DFT results

## tetragonal CdZnSb<sub>3</sub>As in No. 76
r²SCAN results
calculated band gap: 0.43 eV

## triclinic KNa<sub>3</sub>Ta<sub>4</sub>Si<sub>8</sub>O<sub>28</sub> in No. 1
HSE results
calculated band gap: 5.56 eV

## fluorite CaF<sub>2</sub>
r²SCAN results
calculated band gap: 8.03 eV
expt.: band gap = 12.0 eV (fluorite)

## tetragonal BaLa<sub>2</sub>MnTeS<sub>4</sub> in No. 140
HSE results
calculated band gap: 1.67 eV

## TlV3O8 in P21/m
HSE results
calculated band gap: 2.86 eV

## Li2TaNbO4 in Pmma
DD-RSH-CAM with spin-orbit coupling results
calculated band gap: 2.73 eV

## hexagonal Mo<sub>4</sub>BS<sub>8</sub>Cl<sub>3</sub> in No. 174
HSE results
calculated band gap: 2.04 eV

## Cs2Te2S in Pnma
DD-RSH-CAM with spin-orbit coupling results
calculated band gap: 2.20 eV

## tetragonal Cs<sub>2</sub>MgSnTe<sub>4</sub> in No. 121
HSE results
calculated band gap: 1.84 eV

## orthorhombic Cs<sub>3</sub>ReO<sub>5</sub> in No. 19
r2SCAN0 results
calculated band gap: 5.49 eV

## triclinic Cs<sub>3</sub>InSb<sub>2</sub> in No. 2
HSE results
calculated band gap: 1.35 eV

## AgCuGa2O4 in P-6m2
HSE results
calculated band gap: 1.63 eV

## monoclinic Be<sub>5</sub>Te<sub>4</sub>S in No. 5
an optimally tuned hybrid with spin-orbit coupling results
calculated band gap: 2.87 eV

## triclinic NaLiMo<sub>2</sub>O<sub>2</sub>Br<sub>2</sub>F<sub>8</sub> in No. 2
HSE results
calculated band gap: 2.22 eV

## TlTe in Fm-3m
r2SCAN+rVV10 results
calculated band gap: 0.00 eV

## orthorhombic AlGe<sub>8</sub>Sb in No. 31
HSE results
calculated band gap: 0.73 eV

## monoclinic Gd<sub>3</sub>Ni<sub>2</sub>TaO<sub>9</sub> in No. 14
r2SCAN+U results
calculated band gap: 3.75 eV

## Sr3Al2O6 in P21/c
HSE results
calculated band gap: 5.32 eV
expt.: Sr3Al2O6 (Pa-3): band gap = 6.3 eV

## monoclinic CuSi<sub>2</sub>P<sub>3</sub> in No. 9
HSE results
calculated band gap: 0.98 eV

## rhombohedral Li<sub>2</sub>Ga<sub>3</sub>N<sub>3</sub>H<sub>2</sub> in No. 160
HSE results
calculated band gap: 3.48 eV

## tetragonal Na<sub>5</sub>Nd<sub>4</sub>Si<sub>4</sub>O<sub>16</sub>F in No. 82
HSE results
remark: 4f levels left out
calculated band gap: 6.32 eV

## trigonal K<sub>7</sub>Cu<sub>5</sub>Si<sub>5</sub>H<sub>10</sub> in No. 150
HSE results
calculated band gap: 2.19 eV

## rhombohedral NaY<sub>3</sub>Se<sub>4</sub> in No. 166
HSE results
calculated band gap: 0.00 eV

## La4NdRu4As2P2O6 in No. 139
r²SCAN results
remark: 4f levels left out
calculated band gap: 0.00 eV